DFT results

RbCdSbCl6 (space group P312, no. 149), +1.2% biaxial strain parallel to (0001) by HSE06 hybrid DFT -> average volume per atom 34 Å^3/atom
CuMg3O4 (space group R-3m, no. 166) by HSE06 hybrid DFT -> highest spin magnetic moment among all atomic sites 0.642 μ_B
ScInB2O6 (space group R-3, no. 148) by HSE06 hybrid DFT -> average volume per atom 10 Å^3/atom
SrLa2PbO6 (space group R-3, no. 148), same cell size and shape as CaLa2PbO6 by mBJ -> calculated Eg^dir 4.516 eV